When neutral sulfur on the indium site (4-fold site) in trigonal In2CS (No. 156) (36-atom simulation cell) is calculated with DFT (PBEsol), the maximum displacement of a host atom from its unrelaxed position is 0.243 Å.

When the neutral hydrogen interstitial in D023 Pd3Tl (32-atom simulation cell) is calculated with r2SCAN meta-GGA, the maximum displacement of a host atom from its unrelaxed position is 0.019 Å.

We ran DFT (PBE) on a neutral native germanium interstitial in tetragonal Ca2Ge (No. 139) (+1.5% biaxial strain in the (001) plane, 24-atom supercell) and found that its maximum displacement of a host atom from its unrelaxed position is 0.058 Å.

We ran r2SCAN meta-GGA on the neutral carbon interstitial in L12 TaIr3 (No. 221) (32-atom simulation cell) and found that its maximum displacement of a host atom from its unrelaxed position is 0.068 Å.

We ran DFT (PBE) on a neutral native antimony interstitial in trigonal Ga2AlAs2Sb (No. 156) (24-atom simulation cell) and found that its maximum displacement of a host atom from its unrelaxed position is 2.413 Å.

When a neutral native cadmium interstitial in trigonal Cd3SSeTe (No. 156) ((0001) biaxial strain ε = -1.5% (indexed on the ordered crystal's axes), 24 atoms per cell) is calculated with DFT (PBEsol) (remark: doubtful: the result may have an error that comes from the set-up or the analysis), the maximum displacement of a host atom from its unrelaxed position is 2.891 Å.

When a neutral native germanium interstitial in orthorhombic ordered Si0.75Ge0.25 (No. 44) (32-atom simulation cell) is calculated with r2SCAN meta-GGA, the maximum displacement of a host atom from its unrelaxed position is 0.145 Å.

When the neutral oxygen interstitial in trigonal InGa3Al2N6 (No. 156) (36-atom simulation cell) is calculated with DFT (PBE), the maximum displacement of a host atom from its unrelaxed position is 0.636 Å.

When the neutral oxygen interstitial in cubic CaF2 (No. 225) (24-atom simulation cell) is calculated with DFT (PBE), the maximum displacement of a host atom from its unrelaxed position is 1.693 Å.

When the neutral copper interstitial in trigonal Si3CGe2 (No. 156) (36-atom simulation cell) is calculated with DFT (PBE) (remark: doubtful: a reported test of magnetic order or of stability may not show what is said of it), the maximum displacement of a host atom from its unrelaxed position is 1.294 Å.

We ran DFT (PBE) on the neutral copper interstitial in zincblende GaP (32-atom simulation cell) and found that its maximum displacement of a host atom from its unrelaxed position is 0.047 Å.

We ran DFT (PBE) on the neutral fluorine interstitial in trigonal InGaAlSb3 (No. 156) (24-atom simulation cell) and found that its maximum displacement of a host atom from its unrelaxed position is 0.997 Å.